Within RPBE + transition-state theory with r2SCAN vibrations, zirconium trialuminide (Al3Zr) in I4/mmm (stoichiometric crystal, D023 structure) (remark: the same calculation in r2SCAN missed its lab check on diffusion in compounds; a lower path may exist) is found to have an in-plane (basal) diffusion activation energy Q of Zr at 300 °C (net atomic transport, not tracer) of 3.89 eV, a log10 of the mass-transport (not tracer) diffusion coefficient of Zr in cm²/s at 100 °C in the basal plane of -53.5, a log10 of the mass-transport (not tracer) diffusion coefficient of Zr in cm²/s at 300 °C in the basal plane of -35.2 and a log10 of the mass-transport (not tracer) diffusion coefficient of Zr in cm²/s at 400 °C in the basal plane of -30.1.